Computed values

A neutral Te vacancy (site 1 of 4) in Cd3ZnTe4 [Pmc21] (32-atom cell, from the pure elements) was studied in PBEsol, where its formation enthalpy equals 2.5 eV.
Within PBEsol, a neutral F interstitial defect in ordered Sn$_{0.4375}$Si$_{0.0625}$Ge$_{0.5}$ [P1] (32-atom cell, from the pure elements) (remark: doubtful) is found to have a formation enthalpy of -2.6 eV.
Within HSE06, a neutral S vacancy (next to 1 Al, 2 Cr and 1 Mn) in AlCr$_3$Mn$_2$S$_8$ [R$\bar{3}$m] (28-atom cell, from the pure elements) (remark: doubtful: it includes the strain energy of another functional's geometry) is found to have a formation enthalpy of 3.6 eV.
A neutral S vacancy (site 1 of 2) in ordered CdS$_{0.25}$Se$_{0.75}$ [P3m1] (48-atom cell, from the pure elements) was studied in HSE06, where its formation enthalpy equals 3.2 eV.
Within PET-OMat-S (machine-learned potential), a neutral Al vacancy (14-fold site) in ZrFe4Al8 [I4/mmm] (26-atom cell, from the pure elements) is found to have a formation enthalpy of 2.1 eV.
A neutral Se-on-As antisite in AsPSe$_2$Y$_4$ [P2/m] (32-atom cell, from the pure elements) was studied in HSE06 (remark: doubtful: it includes the strain energy of another functional's geometry), where its formation enthalpy equals -0.2 eV.
A neutral W-on-Ru antisite (site 1 of 3) in WMo2Ru5 [Fmm2] (32-atom cell, from the pure elements) was studied in MACE-MPA-0 (machine-learned potential), where its formation enthalpy equals 0.5 eV.
A neutral Ru vacancy in NaO$_6$RuSr$_2$ [P2$_1$/c] (40-atom cell, from the pure elements) was studied in r2SCAN+rVV10 (remark: doubtful: it includes the strain energy of another functional's geometry), where its formation enthalpy equals 11.5 eV.
A neutral La vacancy in Au$_6$La [C2/c] (28-atom cell, Au-rich) was studied in MACE-MPA-0 (machine-learned potential), where its formation enthalpy equals 0.8 eV.
A neutral Zn vacancy (site 2 of 3) in SiSr$_4$Zn$_3$ [Pmm2] (32-atom cell, from the pure elements) was studied in PBEsol, where its formation enthalpy equals 1.0 eV.
A neutral Nb-on-Ta antisite in Sr2TaNbO6 [P4/mmm] (40-atom cell, from the pure elements) was studied in TM (remark: doubtful: it includes the strain energy of another functional's geometry), where its formation enthalpy equals 0.0 eV.
A neutral Hf-on-Te antisite in Hf$_6$PtTe$_2$ [P31m] (27-atom cell, from the pure elements) was studied in OFR2 (remark: doubtful: it includes the strain energy of another functional's geometry), where its formation enthalpy equals 2.2 eV.
Within vdW-DF-C09, a neutral Se-on-Mo antisite in MoNbS$_2$Se$_2$ [P$\bar{6}$m2] (24-atom cell, from the pure elements) (remark: doubtful: it includes the strain energy of another functional's geometry) is found to have a formation enthalpy of 4.8 eV.
A neutral Al vacancy (4-fold site) in AlSr [Cmcm] (32-atom cell, Al-rich) was studied in r²SCAN, where its formation enthalpy equals 1.1 eV.
Within PET-OMat-S (machine-learned potential), a neutral Sc vacancy (site 1 of 2) in Sc2PBi [R3m] (28-atom cell, from the pure elements) is found to have a formation enthalpy of 2.9 eV.
Within PET-OMat-S (machine-learned potential), a neutral vacancy on the indium sublattice (V_In) in In1 Mn1 S3 Ti1 [Cmcm, orthorhombic] (supercell size: 36 atoms, reference: pure elements) (remark: not the ground state) is found to have a formation enthalpy of 0.2 eV.
A neutral O vacancy (next to 1 Hf and 1 Sc) in Ba$_3$Hf$_2$O$_9$Sc [P$\bar{3}$m1] (30-atom cell, from the pure elements) was studied in PBEsol (remark: doubtful), where its formation enthalpy equals 0.5 eV.
A neutral Ir vacancy (14-fold site) in AlB$_2$Ir$_5$Mg$_2$ [P4/mbm] (40-atom cell, from the pure elements) was studied in r2SCAN+SOC, where its formation enthalpy equals 2.0 eV.
A neutral S vacancy in OSY [Cmce] (36-atom cell, from the pure elements) was studied in HSE06, where its formation enthalpy equals 0.1 eV.
Within PBEsol, a neutral S vacancy (site 1 of 2) in BaLaMn$_2$S$_5$ [P4/mmm] (36-atom cell, from the pure elements) (remark: not the ground state; doubtful) is found to have a formation enthalpy of 2.1 eV.
Within rev-vdW-DF2, a neutral I vacancy (site 1 of 3) in BrH$_2$I$_3$Y$_2$ [P3m1] (32-atom cell, from the pure elements) is found to have a formation enthalpy of 3.4 eV.
Within HSE06, a neutral Y vacancy in Y2PdGa7 [P-4m2] (30-atom cell, from the pure elements) (remark: doubtful: it includes the strain energy of another functional's geometry) is found to have a formation enthalpy of 3.0 eV.
Within PBEsol, a neutral H interstitial defect in CuGa$_5$O$_8$ [F$\bar{4}$3m] (28-atom cell, from the pure elements) is found to have a formation enthalpy of 0.9 eV.
Within LDA, a neutral Sb-on-As antisite in Ga2Al2AsSb3 [Pmm2] (32-atom cell, from the pure elements) (remark: doubtful: it includes the strain energy of another functional's geometry) is found to have a formation enthalpy of 0.2 eV.
Within HSE06, a neutral Mo-on-Ni antisite (site 1 of 2) in D022 MoNi3 [I4/mmm] (36-atom cell, Mo-rich) (remark: doubtful: it includes the strain energy of another functional's geometry) is found to have a formation enthalpy of 0.7 eV.
A neutral Ti-on-Sb antisite (next to 3 Ti and 3 Zr) in ordered Zr$_{0.75}$Ti$_{0.25}$Sb$_{0.5}$As$_{0.5}$ [P3m1] (32-atom cell, from the pure elements) was studied in r2SCAN+SOC (remark: doubtful: it includes the strain energy of another functional's geometry), where its formation enthalpy equals 3.8 eV.
Within r2SCAN+rVV10, a neutral Ge-on-Bi antisite in Bi$_2$GeLa$_6$Te$_3$ [C2/m] (36-atom cell, from the pure elements) (remark: doubtful: it includes the strain energy of another functional's geometry) is found to have a formation enthalpy of 0.4 eV.
Within PBEsol, the neutral O self-interstitial in FrO$_2$Y [P6$_3$/mmc] (32-atom cell, from the pure elements) is found to have a formation enthalpy of 2.2 eV.
A neutral S vacancy (site 4 of 4) in MoS$_4$Ta [R3m] (24-atom cell, from the pure elements) was studied in r2SCAN+D3(BJ), where its formation enthalpy equals 3.6 eV.
A neutral Se-on-Cd antisite (site 4 of 5) in Cd$_5$Mg$_2$Se$_2$Te$_5$ [Cm] (42-atom cell, from the pure elements) was studied in PET-MAD-S 1.6 (machine-learned potential), where its formation enthalpy equals 2.5 eV.
Within r²SCAN, a neutral In vacancy in InScN2 [Pmc21] (32-atom cell, from the pure elements) is found to have a formation enthalpy of 6.7 eV.
Within SevenNet-0 (machine-learned potential), a neutral La-on-Mg antisite in La$_2$MgY [P4mm] (32-atom cell, from the pure elements) is found to have a formation enthalpy of 0.4 eV.